With r2SCAN, we obtain for rhombohedral Pd3Au2Zn2 in R-3m a N_4d(EF) of Pd in states/(eV·Pd atom) of 0.20, a N_5d(EF) of Au in states/(eV·Au atom) of 0.087 and a N_3d(EF) of Zn in states/(eV·Zn atom) of 0.007.
Calculations on tetragonal Ag8Te in I4/mmm with r2SCAN yield a reflectance at a wavelength of 450 nm of 57 %, a reflectance at a wavelength of 550 nm of 61 %, a reflectance at a wavelength of 633 nm of 69 % and a reflectance at a wavelength of 650 nm of 69 %.
With r2SCAN, we obtain for hexagonal Ta2GaB in P63/mmc a N_5d(EF) of Ta in states/(eV·Ta atom) of 0.34, a N_4s(EF) of Ga in states/(eV·Ga atom) of 0.006, a N_4p(EF) of Ga in states/(eV·Ga atom) of 0.11 and a N_2p(EF) of B in states/(eV·B atom) of 0.023.
Calculations on TmRh2Ge2 in I4/mmm with r2SCAN yield a real part of the dielectric constant at a wavelength of 633 nm of -0.78 and an imaginary part of the dielectric constant at a wavelength of 633 nm of 16.
Calculations on orthorhombic C13H9MnNO5 in Imma with r²SCAN+rVV10 yield a mean local plus induced spin moment per Mn atom of 5 μB.
Calculations on D019 Fe3Sn with r2SCAN yield an average atomic basin volume of iron from Bader analysis of 12.5 Å^3 and an average atomic basin volume of tin from Bader analysis of 19.3 Å^3.
Calculations on DyCu2Ge2 in I4/mmm with r2SCAN yield an average atomic basin volume of dysprosium from Bader analysis of 16.8 Å^3, an average atomic basin volume of copper from Bader analysis of 13.9 Å^3 and an average atomic basin volume of germanium from Bader analysis of 19.1 Å^3.
With r2SCAN, we obtain for Ba4AuIn in C2/c an electric field gradient Vzz at In of 8.64 ×10²¹ V/m², an EFG asymmetry (In) of 0.52, a modulus of the indium nuclear quadrupole coupling e²Qq/h of 161 MHz and a maximum indium nuclear quadrupole resonance (NQR) frequency of 26.3 MHz.